Q: What does r2SCAN+U give for tetragonal Mg11V5O16 in P4/mmm, tetragonal?
A: The E(lowest collinear) − E(spin spiral) is 0.0 meV per magnetic atom, the fraction of the spin-twist energy cost canceled by competing exchange interactions is 0.00 %, the departure from collinearity between the closest mutually rotated neighbouring moments in the spiral is 0.00 ° and the spin-spiral twist rate q is 0 ° per nm.

Q: What does r2SCAN+U give for tetragonal Lu2CuO4 in I4/mmm, tetragonal?
A: The E(lowest collinear) − E(spin spiral) is 0.0 meV per magnetic atom, the fraction of the spin-twist energy cost canceled by competing exchange interactions is 20 %, the departure from collinearity between the closest mutually rotated neighbouring moments in the spiral is 0.00 ° and the spin-spiral twist rate q is 0 ° per nm.

Task: estimate the r2SCAN+U result for orthorhombic Fe2Ti8O19 in Amm2, orthorhombic.
Answer: E(lowest collinear) − E(spin spiral) 7.6 meV per magnetic atom, spin-spiral twist rate q 299 ° per nm, spin-spiral period 12 Å and departure from collinearity between the closest mutually rotated neighbouring moments in the spiral 89 °

Task: estimate the r²SCAN result for trigonal MnCoPt in P-3m1, trigonal.
Answer: E(lowest collinear) − E(spin spiral) 0.0 meV per magnetic atom, spin-spiral twist rate q 0 ° per nm, departure from collinearity between the closest mutually rotated neighbouring moments in the spiral 0.00 ° and fraction of the spin-twist energy cost canceled by competing exchange interactions 35 %

Q: What does r2SCAN+rVV10 give for Rb7Li5Cd3Mn2Fe2Se14 in C2?
A: The E(lowest collinear) − E(spin spiral) is 0.0 meV per magnetic atom, the departure from collinearity between the closest mutually rotated neighbouring moments in the spiral is 0.00 ° and the spin-spiral twist rate q is 0 ° per nm.

Task: estimate the r²SCAN result for YMnFeO4 in P2/m.
Answer: E(lowest collinear) − E(spin spiral) 0.0 meV per magnetic atom, spin-spiral twist rate q 0 ° per nm, departure from collinearity between the closest mutually rotated neighbouring moments in the spiral 0.00 ° and fraction of the spin-twist energy cost canceled by competing exchange interactions 85 %

Task: estimate the r²SCAN result for hexagonal Re3Fe4Pd in P-6m2, hexagonal.
Answer: E(lowest collinear) − E(spin spiral) 0.0 meV per magnetic atom, spin-spiral twist rate q 0 ° per nm and departure from collinearity between the closest mutually rotated neighbouring moments in the spiral 0.00 °

Task: estimate the r2SCAN+U result for rhombohedral Na9Fe4Mo5O24(PO4) in R3m, rhombohedral.
Answer: E(lowest collinear) − E(spin spiral) 15.3 meV per magnetic atom and spin-spiral twist rate q 368 ° per nm

Task: estimate the r2SCAN+U result for monoclinic Na6Li2Co5MnW6O28 in Cm, monoclinic.
Answer: E(lowest collinear) − E(spin spiral) 1.5 meV per magnetic atom, spin-spiral twist rate q 441 ° per nm, spin-spiral period 8 Å and departure from collinearity between the closest mutually rotated neighbouring moments in the spiral 79 °

Task: estimate the r²SCAN result for pyrochlore Y2Mn2O7.
Answer: E(lowest collinear) − E(spin spiral) 0.0 meV per magnetic atom, spin-spiral twist rate q 0 ° per nm and departure from collinearity between the closest mutually rotated neighbouring moments in the spiral 0.00 °

Q: What does r²SCAN give for cubic TiCo2Pt in Fm-3m, cubic?
A: The E(lowest collinear) − E(spin spiral) is 0.0 meV per magnetic atom, the spin-spiral twist rate q is 0 ° per nm, the departure from collinearity between the closest mutually rotated neighbouring moments in the spiral is 0.00 ° and the fraction of the spin-twist energy cost canceled by competing exchange interactions is 15 %.

Q: What does r2SCAN+U give for rhombohedral Na2Ni3Cl8 in R-3m, rhombohedral?
A: The E(lowest collinear) − E(spin spiral) is 0.0 meV per magnetic atom, the departure from collinearity between the closest mutually rotated neighbouring moments in the spiral is 0.00 ° and the spin-spiral twist rate q is 0 ° per nm.